[SevenNet-0+D3(BJ) (machine-learned potential)] YSeO3F (space group P21/c), (001) face, film thickness 7.0 Å: surface energy = 0.6 J/m²
[DFT-PBEsol] Ti3NTe (space group Cmcm), neutral Ti vacancy (site 1 of 2), 30-atom cell: density of states within about 0.4 eV of the Fermi level = 0.705 states/eV per atom